First-principles data

With r²SCAN, we obtain for Hf2C (space group P-31m) a frequency of the lowest Γ-point optical mode (negative values denote imaginary frequencies) of 62.19 cm⁻¹. Calculations on La₃AlS (space group Pm3̄m) with MACE-MPA-0 (machine-learned potential) yield a frequency of the lowest Γ-point optical mode (negative values denote imaginary frequencies) of 65.98 cm⁻¹. With r²SCAN, we obtain for BiInS₃ (space group P2₁/m) (+0.8% biaxial strain in the (010) plane) a frequency of the lowest Γ-point optical mode (negative values denote imaginary frequencies) of 40.94 cm⁻¹, a mean high-frequency relative permittivity of 8.525 and an orientationally averaged refractive index in the long-wavelength limit of 2.920. Calculations on Zn2Si (space group Fm-3m) with HSE06 yield a frequency of the lowest Γ-point optical mode (negative values denote imaginary frequencies) of 137.7 cm⁻¹. Calculations on CuPt₄ (space group I4/m) (+1.6% biaxial strain in the (001) plane) with PET-MAD-S 1.6 (machine-learned potential) yield a frequency of the lowest Γ-point optical mode (negative values denote imaginary frequencies) of 87.17 cm⁻¹. Calculations on AgInSiS4 (space group I-4) with PET-OMat-S (machine-learned potential) yield a frequency of the lowest Γ-point optical mode (negative values denote imaginary frequencies) of 54.90 cm⁻¹, a mean phonon thermal conductivity κph at a temperature of 300 K of 2.011 W/mK, a lattice thermal conductivity perpendicular to the c axis at 300 K of 1.996 W/mK, a lattice thermal conductivity parallel to c (300 K) of 2.041 W/mK and a Tr(κL)/3 at 300 K with zero isotopic mass variance of 2.027 W/mK. Calculations on Mg₃GeSe₄ (space group I4̄2m) with r²SCAN yield a frequency of the lowest Γ-point optical mode (negative values denote imaginary frequencies) of 58.81 cm⁻¹, a mean high-frequency relative permittivity of 5.561, an orientationally averaged refractive index in the long-wavelength limit of 2.358 and a refractive index difference ne − no of -0.061. Experiment gives unstrained Al4C3 (hexagonal, R-3m) a refractive index of 2.7 (at 589 nm). Calculations on rhombohedral Al₄C₃ (+3.38% shear strain between [1-100] and [0001]) with GGA-PBEsol yield a frequency of the lowest Γ-point optical mode (negative values denote imaginary frequencies) of 162.7 cm⁻¹, a mean high-frequency relative permittivity of 8.124 and an orientationally averaged refractive index in the long-wavelength limit of 2.850. Calculations on zinc-blende BeS (space group F4̄3m) (+2% uniaxial strain along [001]) with r²SCAN yield a frequency of the lowest Γ-point optical mode (negative values denote imaginary frequencies) of 546.5 cm⁻¹. With LDA+U, we obtain for K₂HfTeO₆ (space group Fm3̄m) a frequency of the lowest Γ-point optical mode (negative values denote imaginary frequencies) of 122.3 cm⁻¹, a mean high-frequency relative permittivity of 4.189, an orientationally averaged refractive index in the long-wavelength limit of 2.047 and a refractive index difference ne − no of 0.000. Calculations on W3TiCN3 (space group P4mm) with PET-OMAD-S (machine-learned potential) yield a frequency of the lowest Γ-point optical mode (negative values denote imaginary frequencies) of 66.12 cm⁻¹. With CAM-B3LYP, we obtain for In₂Al₃As₅ (space group I4̄m2) (at 1 GPa) a frequency of the lowest Γ-point optical mode (negative values denote imaginary frequencies) of 56.66 cm⁻¹. Calculations on GaAsS₄ (space group I4̄) with r²SCAN yield a frequency of the lowest Γ-point optical mode (negative values denote imaginary frequencies) of 92.26 cm⁻¹, a mean high-frequency relative permittivity of 5.397, an orientationally averaged refractive index in the long-wavelength limit of 2.323 and a refractive index difference ne − no of 0.061. With r²SCAN, we obtain for Sc2S (space group P4/nmm) (+0.75% biaxial strain in the (100) plane) a frequency of the lowest Γ-point optical mode (negative values denote imaginary frequencies) of 113.0 cm⁻¹. With GGA-PBEsol, we obtain for Zr2NbCo2 (space group Immm) (+2.4% biaxial strain in the (001) plane) a frequency of the lowest Γ-point optical mode (negative values denote imaginary frequencies) of 125.6 cm⁻¹. Calculations on Ti₃Co₂Cu (space group P3̄m1) with GGA-PBEsol yield a frequency of the lowest Γ-point optical mode (negative values denote imaginary frequencies) of 64.74 cm⁻¹.